Computed values

Compound; Theory; Remark; Rate constant k(250 °C) per path for terrace hops [s⁻¹]; Rate constant k(400 °C) per path for terrace hops [s⁻¹]
a single Rh adatom at an A step (with a square microfacet) of Cu(111); transition-state theory on PBEsol with r2SCAN+rVV10's prefactor; "the same calculation in r2SCAN+rVV10 missed its lab check on barriers; the adatom is metastable, as it's lower once it enters or rearranges the surface; only a scale, as the barrier is under 3 kT"; 2.5e+11; 4e+11